{"compound": "heterobilayer with SnSe₂ on top of polar CuBiP₂Se₆", "system": "√3×√3 SnSe₂ on the Cu-free side of the 1×1 polar layer, rotated 30°, polar layer strained to match and polarized away from the interface", "method": "r2SCAN+rVV10", "remark": "not checked against measurements", "VB offset (positive when the SnSe₂ edge lies above the polar layer's) [eV]": -0.243, "valence band edge E_v of SnSe₂ referenced to the vacuum level beneath the polar layer [eV]": -5.952, "E_CBM(SnSe₂) − E_CBM(polar layer) [eV]": -0.635, "SnSe₂ CB edge vs. vacuum below the polar layer [eV]": -4.809}
{"compound": "nitrided SiO₂ on the (0001) and (000-1) faces of 4H-SiC", "system": "C atom (bonded to 1 H at 1.09 Å, 1 C at 1.70 Å and 2 Si at 1.85 Å; 4.1 Å from the defect's centre; 0.1 Å into the amorphous SiO2 from the interface at the Si face (0001) of 4H-SiC) at an O vacancy with added 2 H (charge +2; 1.3 Å into the amorphous SiO2 from the interface at the Si face (0001) of 4H-SiC) in a stack", "method": "PBEsol ΔSCF on HSE06 geometries", "remark": "atoms' shifts narrowly missed their lab check; one small model of the interface; a final state kept from drawing electrons into an empty level; includes this model's interface dipole", "C 1s BE shift (reference: mean peak position inside defect-free 4H-SiC) [eV]": 2.49, "initial-state component of the C 1s binding-energy shift, referenced to the average peak position inside pristine 4H-SiC [eV]": 2.60, "C 1s binding energy shift due to final-state effects, relative to the average inside the 4H-SiC with the defect absent [eV]": -0.11}